Computed values

Crystal & System & Functional & Remark & Result \\
\hline
gallium-doped wurtzite Zn$_{0.67}$Mg$_{0.33}$O (12.5% of the cation sites) with 6.25% compensating cation vacancies & stress-free, one quasi-random Zn23Mg16Ga6O48 cell, single domain & DFT (LDA) & not checked against measurements & stiffness tensor element c$_{11}$ 190 GPa; stiffness tensor element c$_{12}$ 111 GPa; stiffness tensor element c$_{13}$ 99 GPa; stiffness tensor element c$_{33}$ 141 GPa; stiffness tensor element c$_{44}$ 40 GPa \\
gaseous Ir(hfac)(CO) & name: carbonyl(hexafluoroacetylacetonato)iridium & binary-encounter-Bethe (BEB) theory on Hartree-Fock orbitals with an ωB97M-V threshold & not checked against measurements; Hartree-Fock's electronic state may differ from DFT's & maximum total EI cross section 22.9 Å²; peak position of the electron-impact ionization cross section 103 eV \\